1. triclinic C₂₄H₂₇NO₆ (P1): r²SCAN + spin-orbit coupling VB spin splitting 0.00 meV, magnitude of the conduction-band spin splitting 0.00 meV
2. triclinic O₇V₂Zn₂ (P1̄): r²SCAN + spin-orbit coupling VB spin splitting 0.00 meV, linear spin-splitting coefficient for holes 0.00 eV Å, magnitude of the conduction-band spin splitting 0.00 meV, spin-splitting coefficient α for conduction electrons 0.00 eV Å